Simulation summary

We ran PBEsol + Landauer transport on S substituting for Sc at the Σ5 (210)[001] symmetric tilt grain boundary in L12 Al3Sc (0.89 solute atoms per nm²) (remark: the same calculation in r2SCAN missed its lab check on pure metals' clean boundaries; may not be converged) and found that its increase in resistance-area product over the clean boundary is 0.39 fΩ m², its RA product is 1.87 fΩ m², its average reflection probability R is 51.9 % and its Landauer conductance per unit area is 0.2783 ×10¹⁵ S/m². When the gas-phase dissociation Si(NMe2)3(OiPr) → Si(NMe2)3 + OiPr is calculated with r²SCAN-D4//ωB97X-D3(BJ) (remark: not checked against measurements), the BDE at 0 K is 4.89 eV. We ran ωB97M(2)//PBE0-D3(BJ) on the gas-phase reaction ZnH(NEt2) → ZnH(NHEt) + C2H4 (remark: not checked against measurements) and found that its reaction enthalpy at 298 K is 85.1 kJ mol⁻¹. When SnO2 (P42/mnm) with Sb on 4.17% of the Sn sites (1.1×10²¹ cm⁻³) (periodic array of neutral dopants, at the undoped r2SCAN lattice, no spin-orbit coupling) is calculated with LAK on r²SCAN geometries (remark: not checked against measurements), the Fermi energy measured from the bottom of the conduction band in the dopant-free host with as many added electrons and a uniform neutralizing background is 1.253 eV. When the aqueous half-reaction [RuO4] + e⁻ ⇌ [RuO4]⁻ is calculated with ωB97M-V/SMD//B3LYP-D4 with 12 explicit outer waters (remark: the method's mean absolute error on like measurements is 0.19 V), the standard reduction potential E° versus the standard hydrogen electrode is 1.45 V. We ran rev-vdW-DF2 on rock-salt ScP in Fm-3m (remark: not checked against measurements) and found that its ΔG_f at T = 200 °C (harmonic, reference states: solid Sc, black P) is -1.557 eV per atom, its ΔG_f at T = 300 °C (harmonic, reference states: solid Sc, black P) is -1.551 eV per atom and its ΔG_f at T = 400 °C (harmonic, reference states: solid Sc, black P) is -1.546 eV per atom. We ran rev-vdW-DF2//r²SCAN+rVV10 on the reaction Si2H6(g) → SiH3* + SiH3* (dissociative adsorption; SiH3 goes to the Ge atom and SiH3 to the Si atom) at the two atoms of one dimer (bare Ge and bare Si) on otherwise H-covered Ge(001)-2×1 (2.56 nm² cell) (remark: not checked against measurements) and found that its precursor-state adsorption energy before reaction (negative = bound) is -0.48 eV and its reaction energy relative to the separated reactants is -2.02 eV. We ran CCSD(T)//ωB97X-D3(BJ) on the gas-phase ligand exchange Al(CH3)2Cl + Si2H6 → AlH(CH3)Cl + CH3SiH2SiH3 (remark: not checked against measurements) and found that its enthalpy of activation at 298 K (singlet pathway, from separated reactants) is 99.1 kJ mol⁻¹. We ran ωB97M-V//r²SCAN+rVV10 on C2H4 adsorbed on hydroxylated monoclinic ZrO2(-111), with 4.5 bridging OH per nm² (coverage 0.75 per nm², intact) (remark: not checked against measurements) and found that its adsorption energy, negative when adsorption is favourable is -0.60 eV. We ran rev-vdW-DF2//r²SCAN+rVV10 on the etch step (*Si)2(*SiH)SnF + HF(g) + H2O(g) → (*Si)2SnF2 + *SiH2 + H2O(g) (HF breaking the Sn-Si dimer bond, with H2O as the proton's relay; Sn in place of the reacting Si atom) on hydrogen-passivated Si(100)-2×1 surface with one hydrogen atom on each dimer atom (A_cell = 1.18 nm²) (remark: r2SCAN+rVV10 missed its lab check on barriers) and found that its E(TS) − E(adsorbed reactants) is 1.27 eV, its transition-state energy relative to the separated reactants is 0.25 eV and its backward barrier from the surface-bound products is 1.12 eV. When [In(H₂O)₆]³⁺ + C₆H₅O⁻ ⇌ [In(C₆H₅O)(H₂O)₅]²⁺ + H₂O in water (ligand, in any protonation state: phenolate) is calculated with PBE0-D3(BJ)/SMD//B3LYP-D4 with no outer waters (remark: the same calculation in ωB97M-V/SMD missed its lab check; the method's mean absolute error on like measurements is 8.8 log units), the log10 of the complex formation constant at 25 °C is 15.0. We ran B2GP-PLYP-D3(BJ)//ωB97X-D3(BJ) on the splitting of a free SnHCl₂ molecule into neutral SnCl₂ and H fragments (remark: not checked against measurements) and found that its BDE at 0 K is 0.89 eV. We ran optB88-vdW on rev-vdW-DF2 geometries on an ordered monolayer of the thiol C8H18S (R-SH → RS* + ½ H2, R = octyl) on bare (111)-oriented silver surface (packing density 3.97 molecules/nm², 2 per supercell) (remark: this kind of calculation missed its lab check; without the metal adatoms that real thiolates bind; such changes were mostly too negative; noisy by about 0.05 eV) and found that its work function shift ΔΦ on coating is -0.72 eV. When Ir at the C position in beta-silicon carbide (defects of charge +1 at 1 × 10²⁰ cm⁻³, no scattering by free electrons or holes) is calculated with r²SCAN + T-matrix and Boltzmann transport (remark: this method missed its lab check on dopants that give free carriers; the defect's scattering is probably a little low), the phonon thermal conductivity at 300 K with mean free paths limited to 20 nm by boundary scattering is 29.3 W m⁻¹ K⁻¹, the phonon thermal conductivity at 300 K with mean free paths limited to 100 nm by boundary scattering is 64.2 W m⁻¹ K⁻¹ and the phonon thermal conductivity at 300 K with mean free paths limited to 1000 nm by boundary scattering is 102 W m⁻¹ K⁻¹. We ran r²SCAN ΔSCF on r²SCAN+rVV10 geometries on a surface Ir atom (bonded to 9 Ir, and to S of the adsorbate; 1.2 Å below the adsorbate-free surface's top heavy atom) beside intact adsorbed H2S on Ir(111), with a quarter layer of O in fcc hollows (2×2) (coverage 0.98 per nm²) and found that its iridium 4f7/2 electron binding energy below the Fermi level after calibration against a single experimental peak is 60.52 eV, its ΔE_B(Ir 4f7/2) relative to the substrate line is -0.29 eV, its Ir 4f7/2 initial-state shift vs. the substrate line is -0.45 eV and its final-state (screening) contribution to the Ir 4f7/2 binding energy shift from the substrate line is 0.16 eV. When Cu on Hf's site in HfZrO4 in Pc (polar orthorhombic phase, Hf and Zr in alternate (001) planes, charge +2, spin 3/2, about C1 symmetry, nucleus: Cu with 4 O at 1.80 to 1.87 Å, part of the defect, 2.78 Å from the atom with the most spin) is calculated with hybrid DFT (HSE06) (remark: not checked against measurements; a lower, rearranged state exists), the ⁶³Cu quadrupole coupling constant C_Q is 97.2 MHz and the EFG asymmetry parameter η is 0.13.